First-principles data

At the r²SCAN+rVV10 with HSE06 band edges level, I4/mcm Co2B(211) on R-3 SbI3(10-11) (remark: this method failed a lab check: a barrier's change between two metals on one substrate) shows an electron injection barrier of 1.06 eV and a hole injection barrier of 1.13 eV.

According to DFT-r2SCAN, CaSn3 on diamond(110) has an interface energy of 4.19 J m⁻².

According to r²SCAN with hybrid band edges, the a-Y0.8B0.2O1.09N0.27/GaN insulator-semiconductor interface (remark: a learned potential made the glass) has a valence band offset of GaN with respect to Y0.8B0.2O1.09N0.27 of 0.197 eV.

At the r²SCAN+rVV10 level, a film of RbTmS2(10-14) on CsGeI3(11-20) shows a W_sep of 0.23 J m⁻², a shortest interatomic distance across the interface of 3.34 Å and an interface dipole barrier of -0.07 eV.

At the r²SCAN with HSE06 band edges level, MgRh on GaN(0001) (remark: this method failed its lab check) shows an electron injection barrier of 1.27 eV and a hole injection barrier of 1.88 eV.

According to r²SCAN with HSE06 band edges, WSi2 on Si(111), with Bi segregation (remark: this method failed its lab check) has an electron injection barrier of 0.41 eV and a hole injection barrier of 0.71 eV.

At the r²SCAN+rVV10 level, 1L MoTe2 on a Cu(110) electrode shows a work per unit area to rigidly separate the interface of 1.031 J m⁻², a vertical distance between the monolayer and the surface of 2.421 Å, a WF of the contact of 4.473 eV and a sheet-induced vacuum level shift of -0.302 eV.

According to r²SCAN with hybrid band edges, amorphous Ga0.7La0.3O1.5 on GaN (remark: a learned potential made the glass) has a valence band offset of GaN with respect to Ga0.7La0.3O1.5 of 0.934 eV.